We ran HISS on Ir on In's site in bixbyite In2O3 (Ia-3) (on the In site with 6 O neighbours at a mean 2.18 Å, net spin 3 μB at charge +3 and 2 μB at charge +2) (remark: the carrier changes its orbital on the way; the host also self-traps holes; such barriers missed their lab check, and real ones can be far lower) and found that its Eb,p (classical, CC diagram, q = +2 before capture) is 0.03 eV and its Marcus activation energy for hole capture by the defect in charge state +2 is 0.03 eV. We ran r²SCAN on a complex of a Si monovacancy and vanadium replacing Si in 4H-SiC (Si_h–Si_k site pair, M(q = -1) = 2 μ_B, M(q = -2) = 1 μ_B) (remark: the spin is unsure; from an extrapolated curve; such barriers missed their lab check, and real ones can be far lower) and found that its classical electron capture barrier at charge -1 from the configuration coordinate diagram is 0.10 eV. We ran r²SCAN on interstitial W in zinc-blende GaAs (F-43m) (net spin 3 μB at charge +3 and 2 μB at charge +2) (remark: one charge would lose its carrier to a band; from an extrapolated curve; such barriers missed their lab check, and real ones can be far lower) and found that its classical electron capture barrier at charge +3 from the configuration coordinate diagram is 1.22 eV. When Ag replacing Sn in cassiterite (SnO2) (overall spin moment 1 μB when the defect charge is 0, 2 μB when it is -1) is calculated with r²SCAN (remark: from an extrapolated curve; such barriers missed their lab check, and real ones can be far lower), the Eb,p (classical, CC diagram, q = -1 before capture) is 0.02 eV. We ran HISS on Ti replacing Mo in 2H-MoS2 (P6_3/mmc, hexagonal) (overall spin moment 0 μB when the defect charge is 0, 1 μB when it is -1) (remark: from an extrapolated curve; such barriers missed their lab check, and real ones can be far lower) and found that its Eb,p (classical, CC diagram, q = -1 before capture) is 0.04 eV. When Co replacing Ti in anatase (TiO2) (overall spin moment 4 μB when the defect charge is -1, 3 μB when it is -2) is calculated with HISS (remark: such barriers missed their lab check, and real ones can be far lower), the classical electron capture barrier at charge -1 from the configuration coordinate diagram is 0.20 eV and the Eb (Marcus), electron capture, q = -1 is 0.16 eV. We ran HISS on Se on O's site in monoclinic ZrO2 (P21/c) (on the O site with 3 Zr neighbours at a mean 2.09 Å, net spin 0 μB at charge +4 and 1 μB at charge +3, in a metastable form at charge +4) (remark: it has rearranged away from the named sites; one charge is never the lowest (negative U); the host also self-traps holes; such barriers missed their lab check, and real ones can be far lower) and found that its Eb,p (classical, CC diagram, q = +3 before capture) is 0.03 eV and its Marcus activation energy for hole capture by the defect in charge state +3 is 0.06 eV. We ran r²SCAN on N replacing S in cubic ZnS (overall spin moment 0 μB when the defect charge is +1, 1 μB when it is 0) (remark: it has rearranged away from the named sites; the carrier changes its orbital on the way; one vibration describes it poorly; one charge would lose its carrier to a band; from an extrapolated curve; such barriers missed their lab check, and real ones can be far lower) and found that its classical electron capture barrier at charge +1 from the configuration coordinate diagram is 0.00 eV.